DFT results

Y₂H₂ClI₃ in P3m1 was studied in LDA, where its hole mass (harmonic mean over directions) equals 1.192 m_e.
Within r²SCAN, Sr₃MgSe₂S₂ in P4mm (4/4 SL) is found to have a hole mass (harmonic mean over directions) of 0.593 m_e.
Within mBJ, PbSn₂S₂Te in Cmc2₁ is found to have a hole mass (harmonic mean over directions) of 0.304 m_e.
Within r²SCAN, BiNbO4 in Cmc21 is found to have a hole mass (harmonic mean over directions) of 1.474 m_e and a median energy of the optical transitions of 6.188 eV.
Rb2InGaAs2H2 in P3m1 (1 + 1 superlattice) was studied in r²SCAN, where its hole mass (harmonic mean over directions) equals 0.224 m_e.
Within mBJ, CdSiP2 in I-42d is found to have a hole mass (harmonic mean over directions) of 0.406 m_e. When it is measured, the hole mass is 0.7 m_e (chalcopyrite).
Within PBEsol, Ca₂Sn₄Se₃S₃ in P2/m (1/1 SL) (remark: doubtful: the gap is so narrow that the bands may be inverted) is found to have a hole mass (harmonic mean over directions) of 0.150 m_e.
Ag₂AlGaS₄ in I4̄ (1/1 SL) was studied in SCAN, where its hole mass (harmonic mean over directions) equals 0.756 m_e.
TiPt₂Se₃S₃ in R3̄ (2/2 SL) was studied in rev-vdW-DF2, where its hole mass (harmonic mean over directions) equals 1.155 m_e.
Within revTPSS, Mg2GeSiN4 in I-4 (remark: doubtful) is found to have a hole mass (harmonic mean over directions) of 1.411 m_e.
Within r2SCAN+D3(BJ), zinc-blende ZnS in F-43m is found to have a hole mass (harmonic mean over directions) of 0.398 m_e. Measurements on it find a hole mass of 0.59 m_e (zincblende, 300 K).
ScAlTe₃ in Imm2 (1/1 SL) was studied in HSE06 (remark: doubtful), where its hole mass (harmonic mean over directions) equals 1.137 m_e.
BaCaZn₂Bi₂H₂ in Pm (2/2 SL) was studied in r²SCAN, where its hole mass (harmonic mean over directions) equals 0.106 m_e.
Within LAK, SiGeO4 in I-4 (3 + 3 superlattice) is found to have a hole mass (harmonic mean over directions) of 4.849 m_e.
Ga₂AsP in Pmc2₁ (1/1 SL) was studied in r2SCAN+rVV10, where its hole mass (harmonic mean over directions) equals 0.241 m_e.
Cs₂AuCuTe₂ in C2/m was studied in r²SCAN (remark: doubtful), where its hole mass (harmonic mean over directions) equals 0.450 m_e.
Within TASK, Cu₂ScAlO₄ in R3̄m (1/1 SL) (remark: doubtful) is found to have a hole mass (harmonic mean over directions) of 1.355 m_e.
Within PBEsol, Cs₃Rb₃TeSe₅ in P31m (1/1 SL) (remark: doubtful) is found to have a hole mass (harmonic mean over directions) of 1.689 m_e.
CaPb₂Se₃ in Immm was studied in TASK, where its hole mass (harmonic mean over directions) equals 0.283 m_e.
Within r²SCAN, AlGaTe3 in Imm2 (1 + 1 superlattice) is found to have a hole mass (harmonic mean over directions) of 0.370 m_e and a median energy of the optical transitions of 4.787 eV.
MgAlGaSe₄ in P2 (2/2 SL) was studied in TM (remark: doubtful), where its hole mass (harmonic mean over directions) equals 1.078 m_e.
Li₂Au₂SeS in C2/m (2/2 SL) was studied in PBEsol, where its hole mass (harmonic mean over directions) equals 0.402 m_e.
Within r2SCAN+rVV10, AlGaS₂Te in Imm2 (1/1 SL) (remark: doubtful) is found to have a hole mass (harmonic mean over directions) of 1.634 m_e.
ZnCdAs₄ in F222 (1/1 SL) was studied in OFR2 (remark: doubtful), where its hole mass (harmonic mean over directions) equals 0.234 m_e.
Within r²SCAN, Rb₂Pt₃S₄ in Fmmm is found to have a hole mass (harmonic mean over directions) of 1.082 m_e.
MgSnPAs in Cc was studied in r²SCAN, where its hole mass (harmonic mean over directions) equals 0.254 m_e.
K₆OSeS in P3̄m1 (2/2 SL) was studied in PBEsol, where its hole mass (harmonic mean over directions) equals 1.500 m_e, its shear modulus (Hill average) equals 12.77 GPa, its Young's modulus (Hill average) equals 31.92 GPa, its elastic constant C11 equals 37.43 GPa, its elastic constant C12 equals 8.85 GPa and its elastic constant C13 equals 15.71 GPa.
Within r²SCAN, SrMg₂AsP in Cmme (2/2 SL) (remark: doubtful) is found to have a hole mass (harmonic mean over directions) of 0.495 m_e.
Ag₂SiTeSe₂ in Cmc2₁ was studied in LDA (remark: doubtful), where its hole mass (harmonic mean over directions) equals 0.492 m_e.
BaSbO₃ in C2/m was studied in PBEsol (remark: doubtful), where its hole mass (harmonic mean over directions) equals 0.621 m_e.
Within PBEsol, CsAg₂IBrCl in Pmmn (2/2 SL) is found to have a hole mass (harmonic mean over directions) of 0.892 m_e.
Within PBEsol+D3(BJ), B₂SbP in Pmc2₁ (remark: doubtful: the gap is so narrow that the bands may be inverted) is found to have a hole mass (harmonic mean over directions) of 0.333 m_e.